First-principles data

compound, space group, case, theory, remark, result
Al4PAs2Sb, "P-4m2, No. 115", lattice fixed to that of Ga4PAs2Sb, DFT-r2SCAN, doubtful, frequency of the lowest Γ-point optical mode (negative values denote imaginary frequencies) 71.37 cm-1
Rb2LiIrBr6, "P-3m1, No. 164", "biaxial ε_∥ = +2.4%, (11-20) plane", DFT-r2SCAN, -, frequency of the lowest Γ-point optical mode (negative values denote imaginary frequencies) 21.68 cm-1; average high-frequency dielectric constant 3.166; zero-frequency electronic refractive index (directional average) 1.779
ZnHgS2, P3m1, -, DFT-HSE06, -, frequency of the lowest Γ-point optical mode (negative values denote imaginary frequencies) 24.58 cm-1
O1-NiO2, -, uniaxial strain ∥ [1-100]: +0.8%, rVV10, doubtful: it relaxed to a cell whose proportions differ from the given one's by over 8%, frequency of the lowest Γ-point optical mode (negative values denote imaginary frequencies) 466.5 cm-1